When Zn_5 on ML 1T-SnS2 (lowest-energy 3D or upright configuration) is calculated with r²SCAN+rVV10, the shortest Zn-Zn bond length in the cluster is 2.42 Å, the shortest adsorbate–S(surface) distance is 2.33 Å, the cluster net charge from Bader analysis is 2.01 e, the μ_spin(cluster), Hirshfeld is 0.0 μB and the cluster–support adhesion energy, E_adh (gas-phase cluster fixed in the adsorbed geometry as reference, positive for binding) is 3.28 eV.
We ran rev-vdW-DF2 on the band of the Si-O stretch of OH bonded to Si (one mode per cell) at the reacting site after the step O-H* + SiMe3Cl → O-SiMe2Cl* + CH4 on a-SiO2 terminated by OH at an areal density of 4.1 nm⁻² (simulation cell of 1.5 nm²) (remark: not checked against measurements; one small patch, and a learned potential made the glass; the product may have lower forms; less sure, as it couples to atoms that were held) and found that its integrated IR absorption intensity per cell, polarised along the surface normal is 41 km/mol.
We ran r2SCAN meta-GGA on an O atom (bonded to 2 Ga and 2 Zn; 3.05 Å from the defect) at an O vacancy (charge +2; the missing O was bonded to 1 Ga and 3 Zn; nearest metals Zn at 1.7 Å, Ga at 2.3 Å, Ga at 2.6 Å, Zn at 2.8 Å and Zn at 2.8 Å) in amorphous multicomponent oxide with In, Ga and Zn cations in a mole ratio of 1:3:6 (remark: not checked against measurements; a learned potential made the glass; includes a lasting rearrangement of the glass; without the cell's charged background, about 0.2 eV higher per unit of positive charge; with the core hole its sign may differ) and found that its initial-state ΔBE(O 1s) vs. the O mean in the defect-free film is 0.54 eV and its initial-state chemical shift of the O 1s XPS binding energy from the same atom's defect-free value is -0.30 eV.
We ran HSE06 on r²SCAN geometries on interstitial fluorine at the 30° Shockley partial with an aluminum core in aluminum monophosphide in F-43m (Burgers vector 1/6⟨112⟩, line along ⟨110⟩, glide plane (111), core structure: glide set, with its core atoms paired along the line, one defect per 15.5 Å of line) (remark: the same calculation in r2SCAN missed its lab check in Si; includes the potential of a charged line, which depends on the cell) and found that its binding energy to the dislocation (positive = attractive) at a Fermi level 1.21 eV above the VBM is 0.19 eV and its binding energy to the dislocation (positive = attractive) at a Fermi level 2.28 eV above the VBM is 0.19 eV.
We ran LAK on r²SCAN geometries on an O atom (bonded to 4 In at 2.14 to 2.21 Å) in amorphous In-Zn oxide (In:Zn = 5:1) (defect-free, quenched sample 6) (remark: such values missed their lab check; a learned potential made the glass) and found that its ¹⁷O quadrupole coupling C_Q (eQV_zz/h) is 2.05 MHz.
When a 3-atom Ta cluster on hydroxylated monoclinic HfO2(-111), with 2.3 terminal OH and 2.3 bridging OH per nm² (putative ground state, reactive adsorption included) is calculated with r²SCAN+rVV10 (remark: it reacts with the surface, and a lower structure may well be missing), the shortest Ta-Ta bond length in the cluster is 2.50 Å, the shortest adsorbate–O(surface) distance is 1.86 Å, the cluster net charge from Bader analysis is 2.61 e, the μ_spin(cluster), Hirshfeld is 0.8 μB and the cluster–support adhesion energy, E_adh (gas-phase cluster fixed in the adsorbed geometry as reference, positive for binding) is 9.71 eV.
We ran PBEsol on HSE06 geometries on the (Be_Ga–B_Ga) defect complex in wurtzite gallium mononitride (charge 0, spin 1/2, about Cs symmetry, nucleus: Ga with 4 N at 1.92 to 2.01 Å, 2.01 Å from the atom with the most spin, mean of 2 alike) (remark: the isotropic part lacks core polarization) and found that its A_iso(⁶⁹Ga) is -76.2 MHz and its ⁶⁹Ga anisotropic hyperfine parameter b (A∥ = a + 2b) is -1.29 MHz.
We ran ωB97M-V/SMD//B3LYP-D4 on the aqueous cleavage of the B-O bond of B(OH)F-OSi(OH)3 (a cluster model of borosilicate glass) by HF2⁻ with NH4⁺ (3 further explicit waters, etchant at 1 mol/L, its parts already together, associative path) (remark: this method missed its lab check; rough, as its top isn't a saddle) and found that its gas-phase electronic contribution to the activation free energy at 25 °C is 67.4 kJ mol⁻¹, its implicit solvation contribution to the free energy barrier at 25 °C is -11.5 kJ mol⁻¹, its zero-point vibrational energy (ZPVE) contribution to the Gibbs energy of activation at 25 °C is -4.4 kJ mol⁻¹, its thermal correction to ΔH‡ at 25 °C (ZPE not included) is 0.7 kJ mol⁻¹ and its entropic contribution (−TΔS‡) to the Gibbs free energy of activation at 25 °C is -2.7 kJ mol⁻¹.